DFT results

A-type lanthanum oxide, Si atom occupying a La lattice site complexed with H at an interstitial site (Si_La–H_i), charge +1, spin 1/2, about C1 symmetry, nucleus: La with 7 O at 2.33 to 2.80 Å and 1 H at 2.79 Å, with the most spin
functional: r²SCAN on HSE06 geometries
remark: this charge is never the stable one; probably depends on the cell's size
site spin magnetisation (Voronoi-cell integration): 0.148 electrons

silicon-I, substitutional C complexed with substitutional Te (CSi–TeSi), charge +1, spin 1/2, about C3v symmetry, nucleus: C with 3 Si at 1.92 Å, part of the defect and with the most spin
functional: PBEsol on HSE06 geometries
remark: sensitive to the k-mesh
site spin magnetisation (Voronoi-cell integration): 0.254 electrons

zinc-blende SiGe (F-43m), P on Ge's site next to interstitial O, an ordered alloy, charge 0, spin 1/2, about Cs symmetry, nucleus: Si with 4 Ge at 2.40 to 2.41 Å, 5.99 Å from the atom with the most spin, mean of 2 alike
functional: r²SCAN on HSE06 geometries
remark: this charge is never the stable one; probably depends on the cell's size; sensitive to the k-mesh
site spin magnetisation (Voronoi-cell integration): 0.015 electrons

ZB indium phosphide, antisite P on the In sublattice complexed with the In vacancy (PIn–VIn), charge 0, spin 1/2, about Cs symmetry, nucleus: P with 3 In at 2.51 to 2.53 Å, 3.92 Å from the atom with the most spin, mean of 2 alike
functional: PBEsol on HSE06 geometries
remark: a lower, rearranged state exists
site spin magnetisation (Voronoi-cell integration): 0.039 electrons

HfZrO4 (Pc), F on O's site next to N on O's site, polar orthorhombic phase, Hf and Zr in alternate (001) planes, charge -1, spin 1/2, on the O site with 1 Hf and 2 Zr at a mean 2.11 Å and the O site with 2 Hf and 2 Zr at a mean 2.19 Å, about C1 symmetry, nucleus: Zr with 6 O at 2.11 to 2.41 Å and 1 F at 2.17 Å, with the most spin
functional: r²SCAN on HSE06 geometries
site spin magnetisation (Voronoi-cell integration): 0.399 electrons

zinc-blende gallium phosphide, Si atom occupying a Ga lattice site complexed with the Ga vacancy (SiGa–VGa), charge +1, spin 3/2, about Cs symmetry, nucleus: P with 4 Ga at 2.36 to 2.37 Å, 6.7 Å from the atom with the most spin, mean of 2 alike
functional: r²SCAN on HSE06 geometries
remark: the ground state is unsure
site spin magnetisation (Voronoi-cell integration): 0.049 electrons

ferroelectric orthorhombic hafnium oxide, Si atom occupying a Hf lattice site complexed with interstitial O (Si_Hf–O_i), charge -1, spin 1/2, about C1 symmetry, nucleus: Hf with 8 O at 2.12 to 2.44 Å, 2.26 Å from the atom with the most spin
functional: DD-PBE0 on HSE06 geometries
remark: this charge is never the stable one; the electron may be partly the host's own
site spin magnetisation (Voronoi-cell integration): -0.010 electrons

corundum (alumina), Cl atom occupying an O lattice site complexed with a F atom occupying an O lattice site (ClO–FO), charge -1, spin 1/2, about C1 symmetry, nucleus: F with 3 Al at 1.80 to 2.03 Å and 1 O at 2.06 Å, part of the defect, 1.8 Å from the atom with the most spin
functional: r²SCAN on HSE06 geometries
remark: this charge is never the stable one
site spin magnetisation (Voronoi-cell integration): 0.048 electrons